VMnAs [#129], (001) surface, terminated by Mn over As / r2SCAN meta-GGA / mean of the two principal surface stresses (tension positive): 0.7 N/m
Pr₅Sn₃ [#193], (10-10) surface, terminated by Sn over Pr / r2SCAN meta-GGA / mean of the two principal surface stresses (tension positive): 1.2 N/m
ε-bismuth oxide, (110) surface, terminated by BiO over BiO and 2 O / r2SCAN meta-GGA / mean of the two principal surface stresses (tension positive): 0.0 N/m
potassium hexafluoroarsenate [#148], (10-11) surface, terminated by half a plane of K over F / r2SCAN meta-GGA / mean of the two principal surface stresses (tension positive): -0.3 N/m
α-magnesium sesquicarbide, (011) surface, terminated by Mg over C / r2SCAN meta-GGA / mean of the two principal surface stresses (tension positive): -1.2 N/m
perovskite-type SmRh₃B, (110) surface, terminated by half a plane of Rh over SmRhB / r2SCAN meta-GGA / mean of the two principal surface stresses (tension positive): 2.0 N/m
σ-Ta2Al [P42/mnm], (100) surface, ending in Al over 2 Ta / r2SCAN meta-GGA / mean of the two principal surface stresses (tension positive): 2.2 N/m
Sr₃Ga₂O₆ [#139], (101) surface, terminated by GaO over O / r2SCAN meta-GGA / mean of the two principal surface stresses (tension positive): 2.1 N/m